Simulation summary

Task: estimate the PBEsol ΔSCF on HSE06 geometries result for an O atom (bonded to 1 H at 0.97 Å and 2 Si at 1.71 to 1.76 Å; bonded to the added H; 2.4 Å into the amorphous SiO2 from the interface) at interstitial H (charge +1; 3.3 Å into the amorphous SiO2 from the interface) in a stack of monoclinic HfO2(001) on amorphous SiO2 (remark: atoms' shifts narrowly missed their lab check; one small model of the interface).
Answer: O 1s core-level shift (CLS) referenced to the same atom in the defect-free cell 3.83 eV, O 1s chemical shift due to initial-state effects, relative to the same atom in the defect-free system 3.53 eV and final-state relaxation contribution to the O 1s BE shift vs. the same atom with no defect 0.30 eV